Computed values

Within r2SCAN+rVV10, a freestanding (100)-oriented rutile SnO2 (P42/mnm) film 6 cation layers thick (2×1 supercell, 2 HCl adsorbed on each surface per 30 Å² cell) (remark: not checked against measurements) is found to have a cation layer 1 effective coordination number (layers numbered from the surface, mean of top and bottom) of 5.9, a cation layer 2 effective coordination number (layers numbered from the surface, mean of top and bottom) of 6.0 and a cation layer 3 effective coordination number (layers numbered from the surface, mean of top and bottom) of 6.0.
Within DFT (r2SCAN), an O atom (bonded to 3 Ga; 3.15 Å from the defect) at interstitial H (charge +1; as a hydroxyl; nearest metals Zn at 2.3 Å, Zn at 2.4 Å, Ga at 2.5 Å, Ga at 2.8 Å and In at 3.2 Å) in amorphous phase of InGaZnO4 (270 K/ps quench) (remark: such values missed their lab check; a learned potential made the glass) is found to have a NQCC C_Q for ¹⁷O of 6.10 MHz and an asymmetry parameter of the nuclear quadrupole interaction of 0.18.
the first transition state in the aqueous oxidation of the Ge-Si bond of GeH2(SiH3)-SiH3 (a cluster model of SiGe) by H2O2 (3 further explicit waters, etchant at 1 mol/L, multistep oxidation; at this point: Si-O forms and 2 H transfers) was studied in ωB97M-V/SMD//B3LYP-D4, where its Wiberg bond index of the Ge–Si bond to the leaving group equals 0.92, its IAO atomic charge at the Ge centre equals 0.01 e and its intrinsic atomic orbital (IAO) charge of the departing silicon equals 0.54 e.
A Zn atom (neighbours O at 1.91 and 1.92 Å; nearest metal Ga at 2.66 Å; 2.25 Å from the defect) with the most spin in its sphere at an O vacancy holding one H (charge 0; as H on metal; the missing O was bonded to 2 Ga and 2 Zn; nearest metals Zn at 1.9 Å, Ga at 2.1 Å, Ga at 2.1 Å, Zn at 2.3 Å and Zn at 3.2 Å) in amorphous GaZnO_x (Ga/Zn = 1/1) was studied in LAK on r2SCAN geometries (remark: a learned potential made the glass; this form is never the stable one in HSE06), where its Ns↑ − Ns↓ in the atom's PAW sphere equals 0.098 electrons, its p-orbital spin population in the atom's PAW sphere equals 0.077 electrons and its d-orbital spin population in the atom's PAW sphere equals 0.004 electrons.
the reaction MoH2Cp2* → MoH2(cyclo[CCHCHCHCH])(Cp)* + H* on Si-terminated tetragonal MoSi2(112) precovered with 15.7 Si per nm² (1.65 nm² cell) was studied in r2SCAN+rVV10//rev-vdW-DF2 (remark: the same calculation in rev-vdW-DF2 missed its lab check on clean surfaces' barriers; the surface itself rearranges; the layer rearranges into a lower form than its reference; an adsorbed state may be short-lived; the barrier may be far too high, as the path may not begin at the reactant's lowest pose; the search may have missed a lower arrangement of the layer; the layer is metastable), where its Ea from the adsorbed reactant equals 2.31 eV.
Within RPBE ΔSCF on r2SCAN+rVV10 geometries, a surface Al atom (bonded to 6 Ni and 3 Al, and to F of the adsorbate; 0.2 Å above the adsorbate-free surface's top heavy atom; one of 4 alike) beside intact adsorbed WF6 on bare NiAl (110) substrate (θ = 1.08 nm⁻²) (remark: its lab check passed, but had no case like this; partly dissociated, with a bond stretched by over 18%; may be in another magnetic state; at best metastable, as a reacted form is lower) is found to have an EB(Al 2p3/2) − EB(substrate Al 2p3/2) of 0.47 eV.
W(C2H5)Cl5 on the (110) surface of tungsten was studied in rev-vdW-DF2 (remark: some starts fell apart, so it may be short-lived), where its closest Cl(ads)–W(surf) contact equals 2.48 Å, its W-C bond length of the adsorbed species equals 2.11 Å, its C-C bond length of the adsorbed species equals 1.52 Å and its maximum W-Cl bond length within the adsorbate equals 2.65 Å.
Within HISS, vacant O site near the boundary between non-crystalline Al2O3 and non-crystalline InGaZn4O7 (6.4 Å into the amorphous InGaZn4O7 from interface 1, total charge +2, reaction: H in the O vacancy + H on a nearby anion → the vacancy + H2) (remark: one path at one site in one model; not checked against measurements) is found to have an activation barrier in the forward direction of 1.31 eV.
Within r2SCAN-D4/SMD//B3LYP-D4, the aqueous cleavage of the Si-C bond of Si(OH)3-CH2Cl (a cluster model of a low-k film, as made or after a plasma) by water (in neat water with 3 additional explicit waters, associative route) (remark: this method missed its lab check) is found to have a Gibbs free energy barrier at 25 °C (largest rise from the reactants or any preceding minimum) of 155.4 kJ/mol and a per-bond log10 TST rate (rate in s⁻¹) in water alone at T = 25 °C of -14.4.
the wet-etch reaction in which OH⁻(aq) breaks the Si-Si bond of silicon native oxide modeled as a SiH(OSiH3)2-SiH3 cluster (extra explicit waters: 3, etchant: 1 M, mechanism: associative) was studied in r2SCAN-D4/SMD//B3LYP-D4 (remark: this method missed its lab check; in ωB97M-V/SMD it lies below a neighboring minimum, so is no barrier from that side), where its ΔG‡(TS1) vs. separated reactants (Si–O formation + H transfer, 25 °C) equals 31.1 kJ/mol and its relative Gibbs energy of the third transition state (hydrogen transfer, 25 °C, separated reactants = 0) equals -24.1 kJ/mol.
Within scalar-relativistic r2SCAN, a pair of neutral Tc and Bi atoms in vacuum (lowest electronic state found, unrestricted calculation) is found to have a number of excess majority-spin electrons at a distance of 1.6 Å of 2 and a number of excess majority-spin electrons at a distance of 1.8 Å of 2.
the gas-phase ion-pair formation e⁻ + NiCp(OH) → NiCp⁺ + OH⁻ + e⁻ was studied in B2GP-PLYP-D3(BJ)//ωB97X-D3(BJ) (remark: not checked against measurements), where its Eth (thermochemical, 0 K) equals 9.14 eV.